[PBEsol0] ordered Hg0.75Zn0.25Se0.5Te0.5 [R3m, no. 160]: calculated electronic band gap = 0.46 eV
[HSE06] CsCdSb [P63/mmc]: calculated electronic band gap = 0.64 eV
[HSE06+D3(BJ)] tungsten(IV) oxide (WO2) [R3m, no. 160]: calculated electronic band gap = 1.64 eV
[r2SCAN] PdCuP2 [P-3m1, no. 164]: calculated electronic band gap = 0.00 eV
[HSEsol] Na6O2S [P-31m, no. 162]: calculated electronic band gap = 2.20 eV
[M06-2X] Mg2PbGeAs4 [I-4, no. 82]: calculated electronic band gap = 2.94 eV
[LDA] SnPbGe2Si8 [P1, no. 1], -1.2% biaxial strain in the (010) plane (remark: doubtful: the gap is so narrow that the bands may be crossed or inverted): calculated electronic band gap = 0.09 eV
[HISS] Hf2RhPt3 [P4mm, no. 99]: calculated electronic band gap = 0.00 eV
[DD-r²SCANH] BaMg2O3 [Immm], at 4 GPa: calculated electronic band gap = 6.06 eV
[HSEsol] ordered RuAs1.5P0.5 [Pm, no. 6]: calculated electronic band gap = 0.84 eV
[GW (G0W0@HSE06)] Ag2GeS2Se [Cmc21, no. 36]: calculated electronic band gap = 1.74 eV
[HSEsol] Rb2Cu2HfS4 [C222, no. 21], +3% uniaxial strain along [001] (remark: doubtful: the k-points may have missed a band edge, or a crossing of bands): calculated electronic band gap = 3.20 eV
[PBEsol0] ordered In0.25Ga0.75P [P-43m, no. 215], on the lattice of InGa3As4: calculated electronic band gap = 2.06 eV
[r2SCAN] B2 MnZn [Pm-3m]: calculated electronic band gap = 0.00 eV
[M06-SX] ordered Si0.5Sn0.5 [P-6m2, no. 187]: calculated electronic band gap = 0.68 eV
[SG4] ordered Mg0.5Hg0.5Te [P3m1, no. 156]: calculated electronic band gap = 0.31 eV
[vdW-DF-cx] SrGa3 [R-3m, no. 166]: calculated electronic band gap = 0.00 eV
[TM] tetragonal zirconium(IV) oxide, +1% uniaxial strain along [100]: calculated electronic band gap = 4.06 eV; vs experimental value: unstrained ZrO2 (tetragonal, P42/nmc): band gap = 5.8 eV
[revPBE0] KSbO2 [C2/c, no. 15]: calculated electronic band gap = 3.68 eV
[WC] Pb6S3SeTe2 [C2/m, no. 12], +3.6% shear strain between [010] and [100]: calculated electronic band gap = 0.36 eV
[HSE06] Li4CuNBrCl [Imm2], -1% biaxial strain in the (010) plane: calculated electronic band gap = 2.34 eV
[PBEsol] ScGaAl3As5 [Imm2, no. 44]: calculated electronic band gap = 1.07 eV
[HSE03+SOC] ZrRu3B [Pm-3m]: calculated electronic band gap = 0.00 eV
[HSE06] ordered Sc0.5In0.5N [R-3m, no. 166], +1.6% biaxial strain in the (0001) plane: calculated electronic band gap = 3.07 eV
[HSEsol] ordered Mg0.5Zn0.5BeSe2 [P-42m, no. 111]: calculated electronic band gap = 3.50 eV
[r2SCAN] AuInSn [P42/mmc, no. 131]: calculated electronic band gap = 0.00 eV
[PBEsol+DMFT] magnesium metavanadate (MgV2O6) [C2/m, no. 12], -2.4% biaxial strain in the (010) plane: calculated electronic band gap = 3.58 eV
[LDA] Rb2CaCl2I2 [I4/mmm, no. 139], at 4.5 GPa: calculated electronic band gap = 3.84 eV
[r2SCAN] Pd9AlIn2 [Immm, no. 71], +2.4% biaxial strain in the (001) plane, other dimensions held: calculated electronic band gap = 0.00 eV
[HSE12s] TiNbVN3 [Cm, no. 8]: calculated electronic band gap = 0.00 eV
[HSE06] Ga6Sb3Se2S [C2/m, no. 12]: calculated electronic band gap = 0.00 eV
[r2SCAN] Nb2Ti2CN2 [Imm2, no. 44]: calculated electronic band gap = 0.00 eV